Crystal, Symmetry, Method, V/N [Å³/atom]
GaAlPd5Ca, I4mm, MS0, 15.6